Calculated properties

r2SCAN+rVV10//rev-vdW-DF2 run on surface reaction CCHCO_ads → CCHC_ads + O_ads on single-crystal Ir(100) (remark: the same calculation in rev-vdW-DF2 missed its lab check) finished: intrinsic activation energy of the surface step, from the adsorbed reactant = 1.26 eV
r2SCAN+rVV10//rev-vdW-DF2 run on surface reaction C2H6_ads → C2H5_ads + H_ads on single-crystal Rh(100) (remark: the same calculation in rev-vdW-DF2 missed its lab check) finished: intrinsic activation energy of the surface step, from the adsorbed reactant = 0.39 eV, apparent activation barrier, referenced to the gas-phase reactant = -0.04 eV
r2SCAN+rVV10//rev-vdW-DF2 run on Ru(CH2CHCHCH2)(CO)3* → Ru(CH2CHCHCH)(CO)3* + H* on Ru(0001) precovered with 7.5 CO/nm², supercell area of 1.59 nm² (remark: the same calculation in rev-vdW-DF2 missed its lab check on clean surfaces' barriers) finished: intrinsic activation energy of the surface step, from the adsorbed reactant = 0.91 eV, apparent activation barrier, referenced to the gas-phase reactant = -2.82 eV
r2SCAN+rVV10//rev-vdW-DF2 run on reaction RuCp2* → Ru(Cp)* + (Cp)* on Al-terminated RuAl(100) precovered with 5.0 C2H5 per nm², supercell area of 1.61 nm² (remark: the same calculation in rev-vdW-DF2 missed its lab check on clean surfaces' barriers; a lower path may have been missed; DFT didn't follow the whole path) finished: intrinsic activation energy of the surface step, from the adsorbed reactant = 3.19 eV, apparent activation barrier, referenced to the gas-phase reactant = 2.67 eV
r2SCAN+rVV10//rev-vdW-DF2 run on decomposition SiIOCH(CH3)2* → CH3CH(CH3)O* + SiI* on Si/Ti-terminated C54-structured TiSi2(131) (axes a < b < c) (remark: the same calculation in rev-vdW-DF2 missed its lab check) finished: intrinsic activation energy of the surface step, from the adsorbed reactant = 0.48 eV
rev-vdW-DF2 run on SiHCl3* dissociation into SiCl3* and H* on the Si-terminated (112) surface of tetragonal MoSi2 with 5.6 preadsorbed I atoms per nm², supercell area of 1.24 nm² (remark: this method missed its lab check on clean surfaces' barriers; the surface itself rearranges; the barrier may be too high, as the path starts above the reactants' lowest state; the layer rearranges into a higher form than its reference, and a lower one may exist; the search may have missed a lower arrangement of the layer) finished: intrinsic activation energy of the surface step, from the adsorbed reactant = 2.18 eV
rev-vdW-DF2 run on the reaction Mo(acac)3* → Mo(CH3C(O)CC(CH3)O)(acac)2* + H* on Mo(110) precovered with 24.0 B per nm², 1.75 nm² cell, acac: acetylacetonate (remark: this method missed its lab check on clean surfaces' barriers; the search may have missed a lower arrangement of the layer) finished: intrinsic activation energy of the surface step, from the adsorbed reactant = 0.88 eV, apparent activation barrier, referenced to the gas-phase reactant = -1.36 eV